DFT results

| Formula | Space group | Case | Method | Remark | Result |
|---|---|---|---|---|---|
| α-Al2O3 | R-3c | As on O's site, net spin 1 μB at charge 0 and 0 μB at charge -1 | HISS | such values missed their lab check | emission width at 0 K (electron capture at charge 0) 0.73 eV; emission width at 0 K (hole capture at charge -1) 0.72 eV |
| monoclinic HfO2 | P21/c | interstitial W, net spin 0 μB at charge +2 and 1 μB at charge +1 | DD-r2SCAN | a lower electronic state was found; the host also self-traps holes; such values missed their lab check | emission width at 0 K (hole capture at charge +1) 0.39 eV |
| diamond (C) | - | Au at a substitutional site, net spin 2 μB at charge +1 and 3 μB at charge 0 | HISS | the spin is unsure; such values missed their lab check | emission width at 0 K (electron capture at charge +1) 0.18 eV; emission width at 0 K (hole capture at charge 0) 0.19 eV |
| diamond-cubic Ge | No. 227 | pair made of B at a substitutional site and N at a substitutional site, net spin 0 μB at charge 0 and 1 μB at charge -1 | HSE06 hybrid DFT | the pair isn't bound at some charges; such values missed their lab check | emission width at 0 K (electron capture at charge 0) 0.07 eV; emission width at 0 K (hole capture at charge -1) 0.10 eV |
| hexagonal GaN | - | pair made of B substituting for Ga and Li substituting for Ga, net spin 1 μB at charge +1 and 0 μB at charge 0, in a metastable form at charge +1 | HISS | the same atoms are lower as another defect; such values missed their lab check | emission width at 0 K (electron capture at charge +1) 0.50 eV |
| anatase TiO2 | - | Cu substituting for Ti, net spin 2 μB at charge -1 and 1 μB at charge -2 | DD-r2SCAN | the host also self-traps holes; such values missed their lab check | emission width at 0 K (hole capture at charge -2) 0.52 eV |
| 4H-SiC | - | pair made of Mg substituting for Si and a Si monovacancy, on the quasi-cubic site of Si and the quasi-cubic site of Si, net spin 1 μB at charge +1 and 0 μB at charge 0 | DD-r2SCAN | the spin is unsure; may be a broken-symmetry spin state; the same atoms are lower as another defect; such values missed their lab check | emission width at 0 K (electron capture at charge +1) 0.42 eV |
| β-Si3N4 | No. 176 | pair made of P substituting for Si and O in an interstitial position, net spin 1 μB at charge 0 and 0 μB at charge -1 | DD-r2SCAN | it has rearranged away from the named sites; such values missed their lab check | emission width at 0 K (electron capture at charge 0) 0.69 eV; emission width at 0 K (hole capture at charge -1) 0.66 eV |
| monoclinic ZrO2 | No. 14 | Fe substituting for Zr, net spin 5 μB at charge -1 and 4 μB at charge -2 | DD-r2SCAN | the host also self-traps holes; such values missed their lab check | emission width at 0 K (hole capture at charge -2) 0.56 eV |
| zinc-blende InP | F-43m | Ta on In's site, net spin 1 μB at charge +1 and 2 μB at charge 0 | DD-r2SCAN | such values missed their lab check | emission width at 0 K (electron capture at charge +1) 0.13 eV; emission width at 0 K (hole capture at charge 0) 0.13 eV |
| rutile GeO2 | - | Tc substituting for Ge, net spin 1 μB at charge +2 and 2 μB at charge +1 | r2SCAN meta-GGA | such values missed their lab check | emission width at 0 K (electron capture at charge +2) 0.56 eV |
| diamond cubic Si | No. 227 | pair made of Ge at a substitutional site and C in an interstitial position, net spin 0 μB at charge 0 and 1 μB at charge -1 | r2SCAN meta-GGA | such values missed their lab check | emission width at 0 K (hole capture at charge -1) 0.14 eV |